DFT results

When Nb2AlC MAX phase in No. 194 is calculated with r2SCAN + Boltzmann transport (remark: this method missed its lab check), the a-axis phonon-limited resistivity at 373 K is 16.0 μΩ cm, the electron-phonon resistivity at 373 K along [001] is 78.7 μΩ cm and the directionally averaged electron-phonon resistivity at 373 K is 21.8 μΩ cm.